Simulation summary

CoPtPd6Si8 (space group Pm) by PBEsol -> density 8.181 g/cm³, mean distance to the nearest neighbour 2.391 Å, lattice constant a 5.999 Å, lattice constant b 3.431 Å, lattice constant c 11.02 Å, β of the conventional cell 90.14 °
Ba2Au5Sb2P (space group #115) by r2SCAN -> density 9.923 g/cm³, mean distance to the nearest neighbour 2.884 Å, lattice constant a 5.107 Å, lattice constant c 9.844 Å, mean distance from the P site to its 4 nearest neighbours 2.753 Å
Np-Pt-Sn compound Np2Pt2Sn (space group #127) by PBEsol -> density 15.35 g/cm³, mean distance to the nearest neighbour 2.839 Å, lattice constant a 7.623 Å, lattice constant c 3.660 Å, mean distance from the Sn site to its 4 nearest neighbours 2.990 Å
NbSbTe (space group #129) by PBEsol -> density 8.251 g/cm³, mean distance to the nearest neighbour 2.911 Å, lattice constant a 4.171 Å, lattice constant c 7.919 Å, mean distance from the Nb site to its 9 nearest neighbours 2.991 Å
ScB2N3 (space group P-6m2) by r2SCAN+rVV10 -> density 3.021 g/cm³, mean distance to the nearest neighbour 1.661 Å, lattice constant a 2.688 Å, lattice constant c 19.08 Å, mean distance from the Sc site to its 3 nearest neighbours 1.877 Å
tungsten carbide W3C2 (space group #63) by PBEsol -> density 16.94 g/cm³, mean distance to the nearest neighbour 2.146 Å, lattice constant a 2.952 Å, lattice constant b 10.01 Å, lattice constant c 7.640 Å, mean distance from the W site to its 4 nearest neighbours 2.173 Å
C8H5IN4 (space group #2), at 3 GPa by r2SCAN+D3(BJ) -> density 2.527 g/cm³, mean distance to the nearest neighbour 1.237 Å, mean distance from the I site to its first shell of neighbours 2.091 Å
Ni-Mn compound Ni2Mn (space group #164) by PBEsol (remark: not the ground state) -> density 8.766 g/cm³, mean distance to the nearest neighbour 2.392 Å, lattice constant a 3.932 Å, lattice constant c 2.438 Å, mean distance from the Ni site to its 8 nearest neighbours 2.427 Å